We ran hybrid DFT (HSE06) on the ordered Si0.5Ge0.5(010) surface (Pnnm) (hydrogen-terminated film, 11.8 Å thick) and found that its slab thickness between the outermost non-H nuclei is 9.773 Å and its shortest distance between non-H atoms is 2.341 Å.